crystal; space group; case; method; result
HfPd2NiGe2; P-4m2; -; DFT-PBEsol; ΔHf -0.4 eV/atom
WPd4; I4/m; -; DFT-PBEsol; ΔHf -0.1 eV/atom
Al2SbP; I-42d; under an applied pressure of 2 GPa; DFT (r2SCAN); calculated min. direct gap 1.022 eV
AlPd6Mg; P4/mmm; -; DFT (r2SCAN); average volume per atom 15 Å³/atom
scandium oxide fluoride (ScOF); Pmmn; -; SevenNet-l3i5+D3(BJ) (machine-learned potential); ΔHf -3.8 eV/atom
PtS; P42/mmc; -0.75% biaxial strain in the (001) plane; DFT-PBEsol; "hole effective mass mh* harmonically averaged over directions 0.311 m_e; E_strain 1.240 meV per atom; average in-plane stress (tensile positive) -1.179 GPa"
NiAs-type platinum monobismuthide; -; -; DFT-PBEsol; "elastic stiffness c13 87.20 GPa; elastic stiffness c33 232.7 GPa; elastic stiffness c44 34.49 GPa; Hill-averaged Poisson ratio 0.373; longitudinal sound speed in the polycrystalline material 3.369 km s⁻¹; S-wave velocity of the polycrystalline material 1.518 km s⁻¹"
Fr2AgCl6; Fm-3m; -; DFT (r2SCAN); "crystallographic density Dx 4.511 g cm⁻³; mean NN distance 2.712 Å; cell length a 10.41 Å; d_avg (Cl site to first-shell neighbours) 2.434 Å"
SnInLaCa; Amm2; -; PET-MAD-S 1.6 (machine-learned potential); "G_VRH 26.33 GPa; E_Hill 66.31 GPa; Hill-averaged Poisson ratio 0.259; longitudinal sound speed in the polycrystalline material 3.840 km s⁻¹; S-wave velocity of the polycrystalline material 2.190 km s⁻¹; ΘD (elastic) 230.2 K"
Pd3Si4; R-3m; (0001) in-plane biaxial strain of +2.4%; DFT (r2SCAN); lattice strain perpendicular to the (0001) planes -1.805 %
HgPbBaO2Cl2; Cm; -; DFT-PBEsol; calculated band gap 2.8 eV
ZnPdRhHf; I-4m2; -; DFT-PBEsol; "electronic density of states near the Fermi level (within about 0.2 eV) 0.318 states/eV per atom; average band velocity magnitude at EF 6.424 10⁵ m/s"